{"formula": "ZrVAs(0 0 1) surface", "sg": "I4/mmm", "xc": "r²SCAN+rVV10", "workfunction [eV]": 2.91}
{"formula": "NaHf₄P₅(3 1 2̄) surface", "sg": "C2/m", "xc": "r2SCAN", "workfunction [eV]": 3.83}
{"formula": "Cs₇Li₂Si₂O₈(1 0 0) surface", "sg": "P1̄", "xc": "PBE", "workfunction [eV]": 1.80}
{"formula": "YbRh(2 1 1) surface", "sg": "Pm3̄m", "xc": "r²SCAN+rVV10", "workfunction [eV]": 3.28}
{"formula": "PdPt₄Si(1 0 3) surface", "sg": "I4/mcm", "xc": "r2SCAN", "workfunction [eV]": 5.41}
{"formula": "Pt2In3", "sg": "P-3m1", "case": "(0001) surface", "xc": "r²SCAN+rVV10", "workfunction [eV]": 4.19}
{"formula": "IrPtSi₃(0 0 1) surface", "sg": "Pnma", "xc": "r2SCAN", "workfunction [eV]": 4.89}
{"formula": "RhPtGe", "sg": "Pnma", "case": "(301) surface", "xc": "r2SCAN", "workfunction [eV]": 4.87}
{"formula": "YRu(2 1 1) surface", "sg": "Pm3̄m", "xc": "PBE", "workfunction [eV]": 3.36}
{"formula": "anti-ThCr2Si2-type La₂BiO₂(0 0 1) surface", "xc": "r2SCAN", "workfunction [eV]": 5.18}
{"formula": "Hf₂Ge(1 1 2) surface", "sg": "I4/mcm", "xc": "r2SCAN", "workfunction [eV]": 3.67}
{"formula": "IrBe", "sg": "Pm-3m", "case": "(211) surface", "xc": "r2SCAN", "workfunction [eV]": 5.00}
{"formula": "LuZr3", "sg": "Pm-3m", "case": "(111) surface", "xc": "PBE", "workfunction [eV]": 3.91}
{"formula": "Ta₃BS(0 1 0) surface", "sg": "Cmcm", "xc": "r²SCAN+rVV10", "workfunction [eV]": 3.85}
{"formula": "ScZr2Po4Te2", "sg": "C2/m", "case": "(001) surface", "xc": "r²SCAN+rVV10", "workfunction [eV]": 5.22}
{"formula": "CrB-type TaB(0 0 1) surface", "xc": "PBE", "workfunction [eV]": 3.63, "observed": "TaB (Cmcm): work function = 2.9 eV"}
{"formula": "PaC", "sg": "P63/mmc", "case": "(0001) surface", "xc": "r²SCAN+rVV10", "workfunction [eV]": 2.50}
{"formula": "CsV₃SnSb₄(0001) surface", "sg": "P6/mmm", "xc": "r²SCAN+rVV10", "workfunction [eV]": 2.00}
{"formula": "LaInSi(1 0 5) surface", "sg": "Imma", "xc": "r2SCAN", "workfunction [eV]": 3.93}
{"formula": "RbNi₃Sn₅(0001) surface", "sg": "P6/mmm", "case": "NM calculation", "xc": "PBE", "workfunction [eV]": 1.62}
{"formula": "BaPt2As2", "sg": "P4/nmm", "case": "(110) surface", "xc": "r2SCAN", "workfunction [eV]": 3.43}
{"formula": "CsTa3Se6", "sg": "P-31m", "case": "(0001) surface", "xc": "PBE", "workfunction [eV]": 1.53}
{"formula": "DyPdAuSi2", "sg": "I-4m2", "case": "(112) surface", "xc": "r2SCAN", "workfunction [eV]": 4.43}
{"formula": "HfPdGe(1 0 1) surface", "sg": "Pnma", "xc": "r²SCAN+rVV10", "workfunction [eV]": 4.10}